Q: What does r2SCAN with hybrid band edges give for an amorphous Y₀.₉B₀.₁O₁.₂₉N₀.₁₄/4H-SiC gate stack (remark: a learned potential made the glass)?
A: The valence-edge offset (barrier for holes) is 1.576 eV.

Q: What does DFT-r2SCAN give for S in place of P at the interface of TiN(001) on InP(001) (1.43×10¹⁴ per cm²) (remark: the reference site may not be converged; an idealized interface; this method failed its lab check on Si and Ge)?
A: The impurity segregation energy (interface minus bulk InP) is -1.35 eV.

Task: estimate the r2SCAN+rVV10 result for CdP₂(100) covered by ThSe(100) (remark: this method failed a lab check: work of separation).
Answer: ideal work of separation 0.77 J/m²

Q: What does DFT-r2SCAN give for the amorphous Al₂O₃–Sn interface (remark: a learned potential made the glass; this method failed a lab check: effective work function on HfO₂)?
A: The effective work function is 4.240 eV.